Calculated properties

## Sc2FeGa3 intermetallic (No. 2)
DFT-r2SCAN results
density of states at the Fermi level: 0.53 per eV per atom

## YFeCo intermetallic (No. 187)
DFT-r2SCAN results
d ln M/d ln V: 1.06
bulk modulus under hydrostatic loading: 103 GPa

## CsKC4N6 (C2/c)
DFT-r2SCAN results
shortest C–N distance: 1.17 Å
shortest K–N distance: 2.85 Å
shortest Cs–N distance: 3.15 Å

## C32H20Cl4F6N4NiS2 (P-1)
r²SCAN+rVV10 results
V_zz at the Ni nucleus: -3.85 ×10²¹ V/m²
Ni-site field-gradient asymmetry parameter: 0.09
size of the Ni NMR quadrupolar coupling C_Q: 15.1 MHz
highest Ni NQR frequency: 7.55 MHz
V_zz at the S nucleus: -17.2 ×10²¹ V/m²
S-site field-gradient asymmetry parameter: 0.23